Compound & Case & Theory & Remark & Result \\
\hline
amorphous InGaZnO4 & O atom (bonded to 3 In; 2.74 Å from the defect) at an O vacancy holding one H (charge -1; as H on metal; the missing O was bonded to 2 In and 1 Ga; nearest metals Ga at 2.1 Å, Ga at 2.3 Å, In at 2.6 Å, In at 2.8 Å and In at 3.5 Å) & LAK on r²SCAN geometries & such values missed their lab check; a learned potential made the glass; it may ionize in a larger cell; metals trap two of the electrons, and in HSE06 such forms are almost never as stable as charge +1 & NQCC C_Q for ¹⁷O 4.65 MHz \\
a-SiO2 with 4.1 OH/nm² & reaction O-Si(SiCl3)Cl2* + H2O → O-Si(SiCl3)Cl(OH)* + HCl (co-reactant's ligand exchange; following O-H* + Si2Cl6 → O-Si(SiCl3)Cl2* + HCl; the grafted Si is bonded to one O of the surface; SiCl3 = trichlorosilyl), 1.45 nm² surface cell & r²SCAN+rVV10 & one patch of a glass that a learned potential made & Si–O distance for the bond formed in the reaction, in the product 1.61 Å \\